First-principles data

monoclinic HfO2 (P2_1/c, no. 14), complex of substitutional Sn on the Hf site and substitutional Mg on the Hf site, charge -1, spin 1/2, about C1 symmetry, nucleus: O with 1 Hf at 2.17 Å, 1 Mg at 2.17 Å and 1 Sn at 2.21 Å, with the most spin by HSE06 (remark: this charge is never the stable one) → a_iso(¹⁷O) -44.1 MHz, ¹⁷O dipolar hyperfine coupling T (A∥ = a_iso + 2T) -128 MHz, nuclear quadrupole coupling constant of ¹⁷O -14.7 MHz, asymmetry parameter η 0.07, site spin magnetisation (Voronoi-cell integration) 0.875 electrons, atomic s spin population ρ_s (PAW sphere) 0.012 electrons
cubic Y2O3, complex of substitutional Ca on the Y site and substitutional Al on the Y site, charge 0, spin 1/2, on the Y site with 6 O at a mean 2.28 Å and the Y site with 6 O at a mean 2.28 Å, about C1 symmetry, nucleus: O with 1 Al at 1.88 Å and 3 Y at 2.40 to 2.59 Å, 2.72 Å from the atom with the most spin by DD-PBE0 on HSE06 geometries (remark: a lower, rearranged state exists) → a_iso(¹⁷O) -13.3 MHz, ¹⁷O dipolar hyperfine coupling T (A∥ = a_iso + 2T) -15.5 MHz, nuclear quadrupole coupling constant of ¹⁷O -2.49 MHz, site spin magnetisation (Voronoi-cell integration) 0.090 electrons
α-Al2O3 (R-3c, no. 167), interstitial Rh, charge 0, spin 1/2, about C1 symmetry, nucleus: O with 4 Al at 1.91 to 2.06 Å and 1 Rh at 2.26 Å, 2.26 Å from the atom with the most spin by HSE06 → a_iso(¹⁷O) -58.3 MHz, ¹⁷O dipolar hyperfine coupling T (A∥ = a_iso + 2T) -9.09 MHz, nuclear quadrupole coupling constant of ¹⁷O 2.14 MHz, asymmetry parameter η 0.61, site spin magnetisation (Voronoi-cell integration) 0.058 electrons, atomic s spin population ρ_s (PAW sphere) 0.007 electrons
beta-Ga2O3, complex of a Ga vacancy defect and substitutional Be on the Ga site, charge -1, spin 1/2, on the Ga site with 4 O at a mean 1.84 Å and the Ga site with 6 O at a mean 2.00 Å, about C1 symmetry, nucleus: O with 1 O at 1.30 Å and 1 Ga at 1.97 Å, 1.3 Å from the atom with the most spin by PBEsol on HSE06 geometries (remark: this charge is never the stable one; the ground state is unsure) → a_iso(¹⁷O) -19.8 MHz, ¹⁷O dipolar hyperfine coupling T (A∥ = a_iso + 2T) -72.9 MHz, nuclear quadrupole coupling constant of ¹⁷O -12.9 MHz, site spin magnetisation (Voronoi-cell integration) 0.427 electrons
rock salt MgO, substitutional Hg on the Mg site, charge -1, spin 1/2, about Oh symmetry, nucleus: O with 6 Mg at 2.08 to 2.13 Å, 4.74 Å from the atom with the most spin, mean of 24 alike by HSE06 → a_iso(¹⁷O) -4.39 MHz, ¹⁷O dipolar hyperfine coupling T (A∥ = a_iso + 2T) -0.20 MHz, nuclear quadrupole coupling constant of ¹⁷O 0.50 MHz, asymmetry parameter η 0.28, site spin magnetisation (Voronoi-cell integration) 0.001 electrons
monoclinic ZrO2 (P2_1/c, no. 14), complex of substitutional Ta on the Zr site and substitutional C on the O site, charge 0, spin 1/2, on the O site with 4 Zr at a mean 2.21 Å, about C1 symmetry, nucleus: O with 3 Zr at 2.15 to 2.30 Å and 1 Ta at 2.28 Å, 2.63 Å from the atom with the most spin by DD-PBE0 on HSE06 geometries (remark: this charge is never the stable one) → a_iso(¹⁷O) -15.2 MHz, ¹⁷O dipolar hyperfine coupling T (A∥ = a_iso + 2T) -4.74 MHz, nuclear quadrupole coupling constant of ¹⁷O -1.60 MHz, site spin magnetisation (Voronoi-cell integration) 0.030 electrons
HfZrO4 (Pc), La on Zr's site next to Ta on Hf's site, polar orthorhombic phase, Hf and Zr in alternate (001) planes, charge -1, spin 1/2, about C1 symmetry, nucleus: O with 1 Ta at 2.05 Å, 1 Zr at 2.15 Å and 1 Hf at 2.17 Å, 2.05 Å from the atom with the most spin by r2SCAN on HSE06 geometries (remark: in a test radical the isotropic part was over 25% off the all-electron value) → a_iso(¹⁷O) -0.32 MHz, ¹⁷O dipolar hyperfine coupling T (A∥ = a_iso + 2T) -3.17 MHz
rutile GeO2, substitutional vanadium on the Ge site, charge -1, spin 1, about D2h symmetry, nucleus: O with 2 Ge at 1.84 to 1.85 Å and 1 V at 1.97 Å, 1.97 Å from the atom with the most spin, mean of 4 alike by HSE06 → a_iso(¹⁷O) 3.67 MHz, ¹⁷O dipolar hyperfine coupling T (A∥ = a_iso + 2T) -0.96 MHz, site spin magnetisation (Voronoi-cell integration) 0.026 electrons, atomic s spin population ρ_s (PAW sphere) -0.001 electrons